First-principles data

compound	case	theory	remark	E_seg (vs. film center, negative = favorable) [eV per Y]
M-phase (P21/c) ZrO₂ (111) film with 6 layers of metal ions and vacuum on both sides	bare slab, 2 Y_Zr + 1 V_O per 49 Å² cell, Y in the topmost cation layer	r2SCAN+rVV10	this method missed its lab check	-0.890